Simulation summary

alpha-BeO, complex formed by a H interstitial and a H interstitial by PBE0 → E(+2/0) - E_VBM 4.37 eV, E(0/−2) - E_VBM 7.30 eV
MnSiO3 in C2/c, (010) surface, ending in MnO2 over Mn, from the bulk band edges by r²SCAN+U → E_vac − E_CBM 2.68 eV
TlGaTe2 in I4/mcm, (101)-oriented surface, Te-terminated, with TlGa beneath by r²SCAN+rVV10 → calculated surface bandgap Eg 0.67 eV
InSe3 in P1, H interstitial by DFT-HSE06 (remark: further charges may be stable) → E(+1/−1) - E_VBM 1.22 eV, E_CBM - E(+1/−1) 0.18 eV
CaFe2O4-type SrIn2O4, (100)-oriented surface, Sr-terminated, with O beneath by DFT-r2SCAN → occupied surface-state energy referenced to the valence band top 0.36 eV, E_CBM − ESS (lowest unoccupied surface state) 0.17 eV, average surface stress (fxx + fyy)/2 (positive in tension) 0.1 N/m
Ga2SbSe4 in P4/nnc, Cl on the Se site by DFT-HSE06 → E(+1/−1) - E_VBM 1.86 eV, E_CBM - E(+1/−1) 0.62 eV
Ba2In2O5 in C2/c, (001)-oriented surface, terminated by half a layer of BaO2, with In beneath by DFT-r2SCAN → mean specific surface energy 0.90 J m⁻², average isotropic surface stress (positive = tensile) 0.0 N/m
Ti0.75Ta2.25Ge in I-4, random alloy by DFT-r2SCAN → E_mix -11.2 meV per atom, interaction parameter of mixing Ω_mix -0.079 eV per shared site, total spin moment per atom 0.00 Bohr magnetons per atom, volumetric mass density 12.52 g/cm³, relative volume deviation from Vegard's law -0.3 %
WMoS4 in Cmm2, vacant S site, site 4e at 0 0.12 0.33, in the growth that favours it most by r²SCAN+rVV10 with HSE06 band edges → defect formation enthalpy with the Fermi energy at midgap 1.64 eV
cubic diamond (C), complex formed by a substitutional Al dopant and a substitutional N dopant by DFT-HSE06 → association energy for Fermi level at the valence band maximum (energy cost of separating the pair) 2.20 eV, association energy for Fermi level in the middle of the gap (energy cost of separating the pair) 3.13 eV, association energy for Fermi level at the conduction band minimum (energy cost of separating the pair) 1.31 eV, association energy for neutral pair from neutral constituents (energy cost of separating the pair) 5.69 eV
Mg3TeO6 in R3, Cl on the O site, site 9b at 0.05 0.37 0.28 by r²SCAN with HSE06 band edges → luminescence band width at 300 K for capture of a hole by the defect with charge 0 0.78 eV
SrMnSbF in P4/nmm, (110)-oriented surface, terminated by half a layer of MnF, with SrSb beneath, from the bulk band edges by DFT-HSE06 → ionization potential 4.04 eV
CaFe2O4-type BaLa2O4, interstitial O diffusion, ion charge: -2, path: the easiest by HSE06 on a learned potential's paths → diffusion barrier 0.91 eV
SrPdSb2 in Cmcm, (131) surface, ending in Pd over Sb by r²SCAN+rVV10 → work function Φ 4.03 eV
C10H18Cu2N4O10 in P-1, (100) surface, ending in H (out of CuH2C) over H (out of HO2), N (out of NH), H (out of NH), 2 O (out of HO2), CuHC (out of CuH2C) and H, from the bulk band edges by r²SCAN+rVV10 → ionization potential 5.23 eV
SrCaNF in R3m, Nd on the Ca site by r²SCAN with HSE06 band edges → luminescence band width at 300 K for capture of a hole by the defect with charge 0 0.53 eV